DFT results

formula & system & theory & remark & result \\
\hline
AlH₂I/NiAl(110) with mixed Al/Ni termination & - & rev-vdW-DF2 & - & nearest surface Ni distance from adsorbate Al 2.40 Å; shortest Al(adsorbate)–Al(surface) bond length 2.63 Å; nearest surface Ni distance from adsorbate H 1.56 Å; nearest surface Al distance from adsorbate H 1.78 Å; max. Al-H bond length (adsorbate) 1.85 Å; d(Al–I) in the adsorbate 2.49 Å \\
AlH3(NMe3) adsorbed on bare NiSi(010), in the setting Pnma, whose b is the shortest axis & undissociated, 0.89 molecules/nm² & vdW-DF2 & the slab relaxes otherwise than in r2SCAN+rVV10; the thin slab distorts; the surface is metastable, as it has a lower form; at best metastable, as a reacted form is lower in r2SCAN+rVV10 & minimum Al-Ni distance between adsorbate Al and surface Ni 2.47 Å \\